Computed values

According to r2SCAN+rVV10, C8H8Br2F2 (P21/c) has an electron density of states mass of 3.6 m_e, an effective density of conduction states at 300 K of 1.7e+20 per cm³, a distance to the next conduction band of 0.00 eV, a hole mass of 7.4 m_e, a hole density of states mass of 9.9 m_e and an effective density of valence states at 300 K of 7.8e+20 per cm³.
At the r2SCAN level, La2IrCu3Ga4 (P-4m2) shows an energy of formation of -0.55 eV per atom.
At the r2SCAN+rVV10 shifted to the HSE06 gap level, K2PmSmS4 (P2/m) shows a refractive index at 589 nm (perpendicular to the ab plane) of 2.18, a refractive index at 589 nm (along b) of 2.33 and a refractive index at 589 nm (along a) of 2.33.
According to r2SCAN+rVV10, Tl2SnClF5 (I4mm) has an energy above hull of 46 meV/atom, a cohesive energy of 3.80 eV/atom, a density of 6.40 g/cm³ and a formation energy with spin-orbit coupling of -2.202 eV/atom.
At the r2SCAN level, La2Mg16Al (R3m) shows a plasma frequency of 2.75 eV, a rms Fermi velocity of 4.93 ×10⁵ m/s, a resistivity times mean free path of 34.7 ×10⁻¹⁶ Ω m², a lowest plasma frequency of 2.71 eV, a highest plasma frequency of 2.82 eV and a resistivity times mean free path along best axis of 31.3 ×10⁻¹⁶ Ω m².
According to r2SCAN+rVV10, (O2)ZrF5 (Cmmm) has an energy of formation of -2.53 eV per atom.
According to r2SCAN+U+rVV10, K3Na3CrBr8 (C2/m) has a net moment of 0.27 μB per atom.
According to r2SCAN, Y3Co8Sn4 (P63mc) has a mean Bader basin volume (Y) of 16.0 Å³, a mean Bader basin volume (Co) of 14.5 Å³ and a mean Bader basin volume (Sn) of 23.2 Å³.
According to r2SCAN, the 193Ir Mössbauer spectrum of CaV2Ir2 (I4/mmm) has an isomer shift against Ir metal (Ir) of 2.94 mm/s.
At the r2SCAN+U level, CoFe2(PO4)3 (R-3c) shows a nearest neighbours (P–O) of 1.51 Å, a nearest neighbours (Fe–O) of 1.90 Å and a nearest neighbours (Co–O) of 2.06 Å.
At the r2SCAN level, Sc12Ni6In (Im-3) shows an elastic constant (C11) of 133 GPa, an elastic constant (C12) of 54.9 GPa and an elastic constant (C44) of 35.6 GPa.
According to r2SCAN+rVV10, Mo3Te2Se4 (P-6m2) has an electron density of states mass of 2.3 m_e, an effective density of conduction states at 300 K of 9e+19 per cm³, a distance to the next conduction band of 0.00 eV, a hole mass of 1.1 m_e, a hole density of states mass of 3.2 m_e and an effective density of valence states at 300 K of 1.4e+20 per cm³.
At the r2SCAN level, AuIn8Sn2 (C2/m) shows a reflectance (450 nm) of 84 %, a reflectance (550 nm) of 83 %, a reflectance (633 nm) of 83 % and a reflectance (650 nm) of 83 %.
According to r2SCAN with spin–orbit coupling, CaAg2GeF8 (P2/m) has a r2SCAN gap with the coupling of 2.13 eV.
At the r2SCAN+rVV10 level, Ca5LaTe6 (C2/m) shows an elastic constant (C44) of 37.3 GPa, an elastic constant (C55) of 37.2 GPa, an elastic constant (C66) of 28.0 GPa, an elastic constant (C15) of -13.1 GPa, an elastic constant (C25) of 13.0 GPa and an elastic constant (C35) of -0.1 GPa.
At the r2SCAN level, Zr5N2 (C2/c) shows an elastic constant (C44) of 102 GPa, an elastic constant (C55) of 81.2 GPa, an elastic constant (C66) of 76.8 GPa, an elastic constant (C15) of -1.3 GPa, an elastic constant (C25) of 10.8 GPa and an elastic constant (C35) of -17.6 GPa.